Computed values

HSE06 predicts that interstitial O in amorphous InGaZnO4 (cooled at 3 K/ps) (at a site where it rests at charge 0 as a peroxide ion, with O bonded to Zn at 1.97 Å, Ga at 2.11 Å, In at 2.29 Å, and O bonded to Zn at 2.08 Å, Zn at 2.14 Å) (remark: a learned potential made the glass; not checked against measurements, and a related check on crystals missed; the RPA puts such levels lower in energy; one site in one model; includes a lasting rearrangement of the glass) has a charge-state transition level (2-/0) under the CBM of 1.04 eV.
GGA-PBEsol predicts that polar orthorhombic (Pca21) ZrO2 with Mg on 3.12% of the cation sites and compensating vacancies on 1.56% of the O sites ((001) film at +2% biaxial strain, one quasi-random Zr31MgO63 cell, uniform polarization reversal with oxygen crossing the cation planes, through Pbcm) (remark: not checked against measurements) has an activation barrier for ferroelectric switching of 136.4 meV per formula unit, an energy difference between the reversed and initial states at fixed dopant positions of 0.0 meV per formula unit and a P_s along c (ΔP/2) of 68.6 μC cm⁻².
r²SCAN+rVV10 gives WCl5 on O-terminated TiN(111), with a full O layer occupying the next N layer's sites (non-dissociative adsorption, θ = 1.08 nm⁻²) (remark: an idealized termination; at best metastable, as a reacted form is lower in r2SCAN+rVV10) an energy cost of deforming the surface to its adsorbed geometry of 0.00 eV, a molecular deformation energy on adsorption of 0.00 eV, an adsorbate-surface interaction energy E_int at the adsorbed geometry of -0.50 eV, a nonlocal dispersion component of E_ads of -0.41 eV, a zero-point vibrational energy difference upon adsorption of 0.01 eV and a highest harmonic ν̃ of the adsorbate of 417 cm^-1.
harmonic transition-state theory on r²SCAN+rVV10//rev-vdW-DF2 gives the reaction Ti(N(CH3)2)2Cl2* + AlI2* → Ti(N(CH3)2)2Cl* + AlClI2* on Al-terminated γ-TiAl(110) (remark: the same calculation in rev-vdW-DF2 missed its lab check on barriers; the slab's lower magnetic state isn't used) a base-10 logarithm of the per-site reverse rate constant in s⁻¹ at 300 °C and unit coverages of 8.7.
HSE06 + Boltzmann transport with a constant relaxation time predicts that GaHf [#57] (DFT structure at the r2SCAN level, a axis longest and c shortest) (remark: the same calculation in r2SCAN missed its lab check on Hall coefficients for a constant mean free path; so anisotropic that a polycrystal's value can lie far from the mean) has an ordinary Hall coefficient R_0 at 295 K in a weak field parallel to a (negative for electron-like carriers) of -6.25 ×10⁻¹⁰ m³/C, an ordinary R_H at 295 K (H ∥ b, low-field limit, negative if electron-like) of 4.20 ×10⁻¹⁰ m³/C, a 295 K low-field ordinary Hall coefficient (B along c, electrons negative, holes positive) of -5.87 ×10⁻¹⁰ m³/C and an orientation-averaged normal Hall coefficient at 295 K (low field, negative for n-type conduction) of -2.64 ×10⁻¹⁰ m³/C.
RPBE ΔSCF on r²SCAN+rVV10 geometries predicts that a Cl atom (in Cl4Ta; bonded to Ta) of reacted TaCl5 (split into Cl4Ta (on Ir and O) and Cl (on Ir)) on Ir(111)-(2×2)-O (θ = 1/4, fcc sites) (coverage = 0.98/nm2) (remark: not checked against measurements; other products may be lower) has a ΔE_B(Cl 2p3/2) vs. the mean for inequivalent Ta-bound Cl in TaCl5(g) after adding the work function Φ of the adsorbate-free surface of -2.37 eV.
r²SCAN gives InGaZnO4 (space group R3m) with 6.25% Y substitution on the Ga sublattice (7.7×10²⁰ cm⁻³) (crystalline, separate Ga and Zn layers, periodic dopants (q = 0), undoped r2SCAN cell, w/o SOC) (remark: not checked against measurements) a conduction band velocity normalized to the undoped band's at the level one electron per dopant would reach (corrected for the dopant array's band folding) of 0.99, a spectral weight of the unfolded conduction band at the level corresponding to one electron per dopant of 97 %, an Y-projected weight of the conduction band at the E_F expected for one electron per dopant of 0.6 % and a wavefunction weight of the undoped conduction band on the replaced atom, at the nominal Fermi level for one electron per impurity atom of 1.0 %.
r²SCAN+rVV10//rev-vdW-DF2 predicts that Mo(cyclo[CCHCHCHCHCH])/Mo(110) (remark: the same calculation in rev-vdW-DF2 missed its lab check) has an E_f [reference phases: Mo(s), CH4(g), H2(g)] of 5.99 eV.